r2SCAN meta-GGA gives Zr2TiNbN (P4/mmm) a nearest neighbours (Ti–N) of 2.01 Å, a nearest neighbours (Zr–N) of 2.29 Å and a nearest neighbours (Zr–Nb) of 3.05 Å. r2SCAN meta-GGA predicts that Au5In (C2/m, monoclinic) has a nearest neighbours (Au–In) of 2.91 Å and a nearest neighbours (Au–Au) of 2.92 Å.